Calculated properties

| Crystal | Space group | Case | Theory | Remark | Result |
|---|---|---|---|---|---|
| AgCuZnSiTe3Se | P1, No. 1 | - | PET-OMat-S (machine-learned potential) | - | transverse speed of sound in a polycrystal 1.888 km/s; elastic Debye temperature 208.4 K |
| Au4AgSn3 | Pmm2 | - | optPBE-vdW | - | calculated band gap 0.0 eV |
| TaRu3Ga2 | P4/mmm | - | r²SCAN | - | volume 14 Å³/atom |
| Ba2TlTaO6 | Fm-3m, No. 225 | on the lattice of Ra2TlTaO6 | LAK | - | calculated band gap 2.5 eV |
| Na2POF5 | Imm2, No. 44 | - | r²SCAN | - | formation energy -2.7 eV/atom |
| Mo4V2C3 | P31m, No. 157 | - | GGA-PBEsol | - | volume 12 Å³/atom |
| MoRu3Co2 | P-6m2, No. 187 | - | r²SCAN | - | volume 13 Å³/atom |
| Cs2PtSTe | Imm2, No. 44 | - | PET-OMat-S+D3(BJ) (machine-learned potential) | - | highest zone-centre vibration of the computed cell 293.7 cm⁻¹ |
| ZrTaRu2 | P4/mmm, No. 123 | - | rev-vdW-DF2 | - | lowest optical phonon at the zone centre (negative if imaginary) 83.42 cm⁻¹ |
| Rb2MoF4Br2 | I4/mmm | - | HISS | - | hole mass (harmonic mean over directions) 2.243 m_e; largest spin moment on one atom 1.238 μB |
| KLiIn2Se4 | I-4 | - | PET-OMat-S (machine-learned potential) | doubtful: it relaxed to a cell whose proportions differ from the given one's by over 8% | lowest optical phonon at the zone centre (negative if imaginary) 45.96 cm⁻¹ |
| YMgAl4 | F-43m, No. 216 | - | WC | - | calculated band gap 0.0 eV |